Simulation summary

When silver at the coherent Ir(111)//Ru(0001) interphase boundary (interface of 1:1 surface cells, lattices rotated 0° relative to each other, Ru strain components 0.5% and 0.5%, one Ir atom per 0.77 nm² replaced by the solute at 1.1 Å from the interface) is calculated with r2SCAN meta-GGA (remark: not checked against measurements; an idealized interface, with no sites tried inside the Ru), the energy change on moving the solute from a substitutional site in bulk Ir to the segregation site is 0.18 eV.
When Sn segregated at the Σ3 (111)[1-10] symmetric tilt grain boundary in fcc Ir (solute on the Ir site 2.2 Å away from the interface plane, boundary area of 0.77 nm² per solute atom) is calculated with r2SCAN meta-GGA (remark: this method missed its lab check), the energy change on moving the solute from a substitutional site in bulk Ir to the segregation site is -0.10 eV.